Within r²SCAN, LaPtCuIn5 [Imm2] is found to have a bulk modulus B_0 of 79 GPa.